compound	symmetry	theory	remark	lattice thermal conductivity along a at 300 K by the Boltzmann equation in r2SCAN+U [W/(m K)]	lattice thermal conductivity along b at 300 K by the Boltzmann equation in r2SCAN+U [W/(m K)]	lattice thermal conductivity along c at 300 K by the Boltzmann equation in r2SCAN+U [W/(m K)]	lattice thermal conductivity in its best direction at 300 K by the Boltzmann equation in r2SCAN+U [W/(m K)]	mean lattice thermal conductivity with one isotope of each element at 300 K by the Boltzmann equation in r2SCAN+U [W/(m K)]	measured
LiFeF3	Cmc21	r2SCAN+U	without scattering by spins	7.38	3.05	4.33	7.38	4.93	-
hausmannite (Mn3O4)	-	r2SCAN+U	without scattering by spins	15.66	15.66	8.43	15.66	13.26	thermal conductivity = 7.23 W/(m K) (ceramic, 310.9 K, bulk density 4.21 g/cm3), thermal conductivity = 7.23 W/(m K) (ceramic, 310.9 K, bulk density 4.21 g/cm3, not fully dense)